Q: What does rev-vdW-DF2 give for the band of the antisymmetric C-H stretch of CH3 bonded to N (the lower in wavenumber of 2 such; 3 modes per cell) at the reacting site after the step Zn-O-H* + Hf(NMe2)4 → Zn-O-Hf(NMe2)3* + HNMe2 (earlier: ZnMe2 binds at O-H and loses Me as CH4, then H2O replaces the grafted group's Me with OH, releasing CH4) on hydroxylated (101) face of α-cristobalite SiO₂ with 4.9 OH nm⁻² present as single silanols (computational cell 1.6 nm² in area) (remark: such values missed their lab check in r2SCAN+rVV10; the product may have lower forms)?
A: The intensity-weighted centroid of the harmonic frequencies is 2891 1/cm.

Task: estimate the DFT (PBEsol) result for the band of the bend of OH bonded to two Hf (mixed with the symmetric Hf-O stretch of OH bonded to two Hf; the 5th highest in wavenumber of 5 such; 2 modes per cell) at the reacting site before the step O-H* + MoO2Cl2 → O-MoO2Cl* + HCl on OH-terminated amorphous HfO₂ (6.7 OH nm⁻²) (computational cell 1.2 nm² in area) (remark: such values missed their lab check in r2SCAN+rVV10; one small patch, and a learned potential made the glass; less sure, as it couples to atoms that were held).
Answer: intensity-weighted centroid of the harmonic frequencies 450 1/cm

Q: What does DFT (PBEsol) give for the band of the Si-N stretch of NH2 bonded to Si (one mode per cell) at the reacting site after the step NH3(g) → NH2* + H* (at the two atoms of one dimer (bare Si and bare Si)) on bare Si(001)-2×1 (computational cell 2.4 nm² in area) (remark: the product may have lower forms)?
A: The harmonic frequency ω is 824 1/cm.

Q: What does RPBE at r2SCAN's lattice give for a vacancy of O next to interstitial H in theta-Al2O3 (space group C2/m) (charge +1, at a 3-fold site of O, Cs symmetry, local vibrational mode: the only one, mainly a stretch of Al-H) (remark: the H fills the vacancy)?
A: The harmonic frequency ω is 1549 1/cm.

Q: What does PBEsol at r2SCAN's lattice give for a lithium–lithium defect pair (Li_Zn–Liᵢ) in wurtzite zinc oxide (charge 0, Cs symmetry, local vibrational mode: the 2nd highest of 8, shared by the defect's Li and Li) (remark: its lab check passed, but had no case like this; the structure may be metastable in r2SCAN)?
A: The harmonic frequency ω is 633 1/cm.

Task: estimate the PBEsol at r2SCAN's lattice result for a magnesium–lithium defect pair (Mg_Ga–Liᵢ) in zinc-blende gallium arsenide (charge 0, C2v symmetry, local vibrational mode: the 2nd highest of 6).
Answer: harmonic mode frequency ω (64-site supercell, Brillouin zone sampled at one point) 366 1/cm

Task: estimate the PBEsol at r2SCAN's lattice result for beryllium incorporated on the gallium sublattice (BeGa) in hexagonal gallium nitride (charge -1, C3v symmetry, local vibrational mode: the 2nd highest of 2, in a phonon gap) (remark: its lab check passed, but had no case like this).
Answer: harmonic frequency ω 455 1/cm

Task: estimate the DFT (PBEsol) result for the band of the bend of OH bonded to Ga and In (one mode per cell) at the reacting site after the step O-HfCl3* + H2O → O-HfCl2(OH)* + HCl (earlier: HfCl4 binds at O-H and loses Cl as HCl) on OH-terminated amorphous InGaZnO₄ (6.9 OH nm⁻²) (computational cell 1.2 nm² in area) (remark: such values missed their lab check in r2SCAN+rVV10; one small patch, and a learned potential made the glass; other bonds also changed, which the equation doesn't show; the product may have lower forms).
Answer: harmonic frequency ω 939 1/cm

Task: estimate the DFT (PBEsol) result for the band of the Ir-H stretch of IrH bonded to 9 Ir and Si (one mode per cell) at the reacting site before the step SiH2Cl* → SiH2* + Cl* (earlier: SiH2Cl2 dissociates at its bond to Cl) on clean Ir(111) surface (computational cell 1.0 nm² in area) (remark: such values missed their lab check in r2SCAN+rVV10; one H had left the Si atom beforehand, which the equation doesn't show).
Answer: harmonic frequency ω 2126 1/cm

Task: estimate the HSE06 at r2SCAN's lattice result for a chlorine–hydrogen defect pair (Cl_S–Hᵢ) in zinc-blende ZnS (space group F4̄3m, #216) (charge 0, C2v symmetry, local vibrational mode: the highest of 4, an asymmetric Zn-H-Zn stretch) (remark: rough, as the stretch pulls hard on its neighbours).
Answer: harmonic mode frequency ω (64-site supercell, Brillouin zone sampled at one point) 1649 1/cm

Q: What does r2SCAN+rVV10 give for a gain peak (mostly the umbrella of CH3 bonded to Si) in the infrared difference spectrum (after less before, reacting groups only, field normal to the surface, 20 cm-1 line width) of the step O-H* + SiMe3(NMe2) → O-SiMe3* + HNMe2 on ZrO₂(001) (monoclinic, hydroxylated, 7.5 bridging OH/nm²) (computational cell 1.1 nm² in area) (remark: such values missed their lab check in r2SCAN+rVV10; the product may have lower forms)?
A: The harmonic frequency ω is 1264 1/cm.

Task: estimate the rev-vdW-DF2 result for the band of the W-C stretch of C bonded to O and W (mixed with the skeletal bend at C bonded to O and W; 2 modes per cell) at the reacting site after the step W(CO)6 → W(CO)5* + CO* on clean Mo(110) surface (computational cell 1.1 nm² in area) (remark: such values missed their lab check in r2SCAN+rVV10; the product may have lower forms).
Answer: intensity-weighted centroid of the harmonic frequencies 413 1/cm

Task: estimate the DFT (r2SCAN) result for an aluminum–zirconium defect pair (AlLa–ZrLa) in hexagonal lanthanum oxide (space group P3̄m1, #164) (charge -1, C1 symmetry, local vibrational mode: the 2nd highest of 4 found about its light atoms) (remark: its lab check passed, but had no case like this).
Answer: harmonic frequency ω 686 1/cm

Q: What does r2SCAN+rVV10 give for the band of the symmetric C-H stretch of CH3 bonded to Si (3 modes per cell) at the reacting site after the step SiMe3(NMe2) → SiMe3* + NMe2* on clean Al(111) surface (computational cell 1.1 nm² in area) (remark: such values missed their lab check in r2SCAN+rVV10; the product may have lower forms)?
A: The intensity-weighted centroid of the harmonic frequencies is 3000 1/cm, the Morse-estimated fundamental ν_01 is 2873 1/cm and the harmonic freq. (deuterated, H → D) is 2155 1/cm.

Task: estimate the DFT (r2SCAN) result for a carbon–carbon defect pair (Cᵢ–Cᵢ) in carbon (space group Fd3̄m, #227) (charge 0, C1 symmetry, local vibrational mode: the 4th highest of 5 found about its light atoms, mainly a stretch of C-C) (remark: the defect has a further local mode, which wasn't calculated).
Answer: harmonic frequency ω 1667 1/cm, harmonic frequency with both ¹²C atoms of the defect replaced by ¹³C 1636 1/cm and harmonic LVM frequency ω with ¹³C instead of ¹²C at one neighbour 1.38 Å from the defect C atom 1638 1/cm

Q: What does HSE06 at r2SCAN's lattice give for Zr on Al's site next to interstitial N in wurtzite AlN (space group P63mc) (charge -2, Cs symmetry, local vibrational mode: the highest of 3)?
A: The harmonic mode frequency ω (72-site supercell, Brillouin zone sampled at one point) is 1073 1/cm.

Q: What does DFT (PBEsol) give for the band of the torsion of CH3 bonded to three Ru (one mode per cell) at the reacting site after the step OMe* → O* + CH3* (earlier: OMe is adsorbed alone) on clean Ru(0001) surface (computational cell 1.0 nm² in area) (remark: such values missed their lab check in r2SCAN+rVV10; the product may have lower forms)?
A: The harmonic frequency ω is 502 1/cm.

Q: What does PBEsol at r2SCAN's lattice give for B on Si's site next to Si on Hf's site in HfSiO4 (space group I41/amd) (charge -1, Cs symmetry, local vibrational mode: the 2nd highest of 3, mainly a stretch of O-B, in a phonon gap) (remark: its lab check passed, but had no case like this)?
A: The harmonic mode frequency ω (96-site supercell, Brillouin zone sampled at one point) is 815 1/cm.

Task: estimate the PBEsol at r2SCAN's lattice result for a silicon–nitrogen defect pair (Si_C–Nᵢ) in 4H-silicon carbide (4H polytype, charge +1, C1 symmetry, local vibrational mode: the highest of 5).
Answer: harmonic frequency ω 1063 1/cm

Task: estimate the DFT (r2SCAN) result for an aluminum–aluminum defect pair (AlZn–AlZn) in zinc telluride (space group F4̄3m, #216) (charge 0, Cs symmetry, local vibrational mode: the 3rd highest of 5).
Answer: harmonic frequency ω 299 1/cm and harmonic mode frequency ω (64-site supercell, Brillouin zone sampled at one point) 297 1/cm

Q: What does r2SCAN+rVV10 give for the band of the scissor of NH2 bonded to Si (3 modes per cell) at the reacting site before the step N-H* + Hf(NMe2)4 → N-Hf(NMe2)3* + HNMe2 on amorphous Si₃N₄ surface terminated with 4.3 NH₂ and 4.3 NH groups per nm² (computational cell 1.2 nm² in area) (remark: such values missed their lab check in r2SCAN+rVV10; one small patch, and a learned potential made the glass)?
A: The intensity-weighted centroid of the harmonic frequencies is 1542 1/cm and the harmonic freq. (deuterated, H → D) is 1159 1/cm.